[r2SCAN+rVV10] C₁₈H₁₂O₄S₄ (P1̄, No. 2): conduction-band effective mass at 3° from [110] = 1.4 m₀, conduction-band effective mass at 15° from [11̄0] = 3.4 m₀, effective electron mass at 7° to the ab-plane normal = 21 m₀
[r2SCAN+rVV10] C₆H₁₈Cl₄N₂Pd (P1̄, No. 2): conduction-band effective mass at 7° from [11̄0] = 1.1 m₀, conduction-band effective mass at 15° from [110] = 2.6 m₀, effective electron mass at 2° to the ab-plane normal = 22 m₀